First-principles data

* Li2AsCl (space group P-6m2), 8 GPa: r2SCAN meta-GGA average volume per atom 15.7 Å³ per atom
* SnGeSeTe (space group Pmc21): DFT-LDA θD from elastic constants 170.6 K
* Sc4PtZn (space group C2/m): PBE+rVV10L density of states N(E) averaged over approximately EF ± 0.2 eV 1.405 states/eV per atom
* inverse Heusler Ti2CoSi: GGA-PBE average volume per atom 13.6 Å³ per atom
* MgCdZn2O4 (space group P3m1), P3m1 order with 30% unlike pairs: MACE-MPA-0 (machine-learned potential) bulk elastic modulus 107 GPa
* ordered GeS0.5Se0.5 (space group R-3m): GGA-PBE Hill shear modulus 45.92 GPa, modulus of elasticity (Hill average) 110.0 GPa, C11 118.2 GPa, C12 25.31 GPa, C13 38.95 GPa, C33 103.7 GPa
* Al3SbAs2 (space group P3m1): GGA-PBE average volume per atom 25.7 Å³ per atom
* TaW2ReSe8 (space group Pmm2): GGA-PBE (remark: doubtful) largest local magnetic moment (spin contribution) 0.000 Bohr magnetons